Within r²SCAN, for one domain at 0 K, cristobalite-like boron phosphate is found to have an absolute value of the piezoelectric charge constant d_33 along the c axis of 0.0 pC/N.